Simulation summary

TaCo6Zn5 (Cmmm); r2SCAN meta-GGA; NN Co–Zn separation: 2.47 angstrom; NN Ta–Co separation: 2.52 angstrom
Zr3Pt2AuZn3 (P-62m); r2SCAN meta-GGA; NN Au–Zn separation: 2.63 angstrom; NN Pt–Zn separation: 2.67 angstrom; NN Zr–Pt separation: 2.81 angstrom
V2Rh3Pt3 (Pmmm); r2SCAN meta-GGA; NN V–Rh separation: 2.67 angstrom; NN Rh–Pt separation: 2.69 angstrom; smallest platinum–platinum separation d_min: 2.71 angstrom
Rb3NaTiO4 (P2_1/c); r2SCAN meta-GGA; NN Ti–O separation: 1.82 angstrom; NN Na–O separation: 2.31 angstrom; NN Rb–O separation: 2.79 angstrom